Computed values

| compound | system | method | remark | O 1s binding energy shift in the initial-state approximation, relative to the O mean in the pristine film [eV] | O 1s BE shift (initial state only, same atom, defective minus pristine) [eV] |
|---|---|---|---|---|---|
| amorphous InGaZnO4 | O atom (bonded to 2 In and 1 Ga; 3.60 Å from the defect) at interstitial H (charge -1; as a hydroxyl; nearest metals Ga at 2.4 Å, Ga at 2.5 Å, Ga at 2.7 Å, In at 2.8 Å and Ga at 2.9 Å) | r2SCAN | not checked against measurements; a learned potential made the glass; it may ionize in a larger cell; metals trap two of the electrons, and in HSE06 such forms are almost never as stable as charge +1; without the cell's charged background, about 0.2 eV higher per unit of positive charge; with the core hole its sign may differ | -0.02 | 0.14 |